Calculated properties

## clean Cu(111) surface, reaction [C2H2N3]* + Ru(tmm)(CO)3 → [C2H2N3]Ru(tmm)(CO)2* + CO (Ru(tmm)(CO)3 = tricarbonyl(trimethylenemethane)ruthenium) at a full inhibitor layer of 1,2,4-triazole (bound by triazole → C2H2N3* + ½ H2; 5.4 per nm²), lateral cell area: 1.48 nm²
r²SCAN+rVV10 results
remark: an unconfirmed saddle
Bader net atomic charge of the reacting N at the saddle point: -1.26 e
Bader net atomic charge of the reacting Ru at the saddle point: 0.97 e
Bader net atomic charge of the reacting C at the saddle point: 1.11 e

## clean W(110) surface, reaction C4H4N* + H2O → pyrrole + OH* at a full inhibitor layer of pyrrole (bound by pyrrole → C4H4N* + ½ H2; 4.7 per nm²), lateral cell area: 1.48 nm²
r²SCAN+rVV10 results
Bader net atomic charge of the reacting N at the saddle point: -1.19 e
Bader net atomic charge of the reacting O at the saddle point: -1.20 e
Bader net atomic charge of the reacting H at the saddle point: 0.47 e

## NH$_{2}$/NH-terminated amorphous Si$_{3}$N$_{4}$ (4.3 NH$_{2}$/nm², 4.3 NH/nm²), reaction Ru(tmm)(CO)3 → Ru(tmm)(CO)2* + CO (Ru(tmm)(CO)3 = tricarbonyl(trimethylenemethane)ruthenium) at a full inhibitor layer of 1,2-ethanedithiol (bound by ethanedithiol + NH2* → C2H5S2* + NH3; 3.4 per nm²), less one molecule per cell,, lateral cell area: 1.16 nm²
r²SCAN+rVV10 results
remark: an unconfirmed saddle; one patch of a glass that a learned potential made; the reference layer relaxed to a lower form; the slab has a lower form
Bader net atomic charge of the reacting N at the saddle point: -1.58 e
Bader net atomic charge of the reacting Ru at the saddle point: 0.83 e
Bader net atomic charge of the reacting C at the saddle point: 1.10 e

## bare Ru(10-10), reaction [C6H5N]H* + MoO2Cl2 → [C6H5N]MoOCl2(OH)* at a full inhibitor layer of aniline (bound by aniline → C6H6N* + ½ H2; 3.3 per nm²), 0.92 nm² cell
r²SCAN+rVV10 results
remark: an unconfirmed saddle; its electronic state is in doubt; r2SCAN+rVV10's magnetism here may be an artefact
Bader net atomic charge of the reacting N at the saddle point: -1.32 e
Bader net atomic charge of the reacting H at the saddle point: 0.52 e
Bader net atomic charge of the reacting Mo at the saddle point: 2.25 e
Bader net atomic charge of the reacting O at the saddle point: -1.14 e